Simulation summary

Formula	Space group	System	Theory	Remark	Result
A15 AlMo₃	Pm3̄n	Fuchs–Sondheimer p = 0, no grain-boundary scattering, averaged over orientations	r2SCAN + a Boltzmann size-effect model	not checked against measurements; its bulk resistivity comes from a calculation that missed its lab check	square-wire resistivity at 295 K (5 nm wide) 49.0 μΩ cm; square-wire resistivity at 295 K (10 nm wide) 34.7 μΩ cm; square-wire resistivity at 295 K (20 nm wide) 27.6 μΩ cm; square-wire resistivity at 295 K (50 nm wide) 23.6 μΩ cm
Au	Fm-3m	(110) top surface, current along [1-10], single crystal with fully diffuse surfaces	r2SCAN + a Boltzmann size-effect model	not checked against measurements	square-wire resistivity at 295 K (5 nm wide) 14.9 μΩ cm; square-wire resistivity at 295 K (10 nm wide) 9.33 μΩ cm; square-wire resistivity at 295 K (20 nm wide) 6.29 μΩ cm
Rh₂Si	Pnma	(100) single crystal, transport along [010], fully diffuse surface scattering (p = 0)	r2SCAN + a Boltzmann size-effect model	not checked against measurements; its bulk resistivity comes from a calculation that missed its lab check	square-wire resistivity at 295 K (5 nm wide) 98.7 μΩ cm; square-wire resistivity at 295 K (10 nm wide) 80.3 μΩ cm; square-wire resistivity at 295 K (20 nm wide) 71.5 μΩ cm
YCo2Si2	I4/mmm	averaged over orientations, single crystal with fully diffuse surfaces	PBEsol + a Boltzmann size-effect model	not checked against measurements; its bulk resistivity comes from a calculation that missed its lab check	square-wire resistivity at 295 K (5 nm wide) 43.8 μΩ cm; square-wire resistivity at 295 K (10 nm wide) 29.2 μΩ cm; square-wire resistivity at 295 K (20 nm wide) 21.7 μΩ cm; square-wire resistivity at 295 K (50 nm wide) 17.3 μΩ cm